With r²SCAN+rVV10, we obtain for an N atom (in C8H24N4Ta; bonded to 2 C and Ta, and to Hf of the surface) of the adsorbed product of the step O-H* + Ta(NMe2)5 → O-Ta(NMe2)4* + HNMe2 on amorphous HfO2 bearing 6.7 OH groups per square nanometer (surface coverage 0.84 nm⁻²) (remark: one small patch, and a learned potential made the glass; the product may have lower forms) a bond distance R(N–C) of 1.46 Å, a bond distance R(N–Ta) of 2.25 Å, an interatomic distance of the N-Hf bond (adsorbate to substrate) of 2.31 Å and a z − z(top heavy atom of the adsorbate-free surface) of 0.6 Å.